Crystal & Space group & Method & Result \\
\hline
TaTi$_4$Tl$_3$ & Cmmm & DFT-PBEsol & mean distance from Ta to its 12 nearest neighbours 3.009 Å \\
Hf2TaZr3GaBi2 & Amm2 & DFT-r2SCAN & mean distance from Ta to its 12 nearest neighbours 3.090 Å \\
Al$_4$Co$_4$NbTaTi$_2$ & Cm & DFT-r2SCAN & mean distance from Ta to its 12 nearest neighbours 2.784 Å; mean distance from Nb to its 12 nearest neighbours 2.785 Å \\
Ta$_4$TiTl$_3$ & Cmmm & DFT-PBEsol & mean distance from Ta to its 12 nearest neighbours 3.014 Å \\